Calculated properties

At the r2SCAN level, a Si dangling-bond site backed by three N and substituted with P, near the interface of Si₃N₄ on the polar orientations of GaN (a-Si₃N₄/GaN(0001̄) N-face, interface 2, 5.1 Å into the a-Si₃N₄) (remark: one site in one model; one charge is only metastable; the glass itself may hold the carrier; the same calculation in HSE06 missed its lab check) shows a Fermi level position above the GaN VBM where the stable charge state changes between +1 and 0 of 0.46 eV and a Fermi level position above the GaN VBM where the stable charge state changes between -1 and -2 of 2.96 eV.
According to r2SCAN, an N vacancy with added H and F near the interface of Al2O3 on GaN(0001) (at a depth of 1.5 Å in GaN, measured from interface 1 between its Ga face (0001) and Al₂O₃) (remark: one site in one model; a metastable level in HSE06; its depth differs with its charge; the same calculation in HSE06 missed its lab check) has a Fermi level position above the GaN VBM where the stable charge state changes between +3 and +2 of 1.80 eV and a Fermi level position above the GaN VBM where the stable charge state changes between +2 and +1 of 0.68 eV.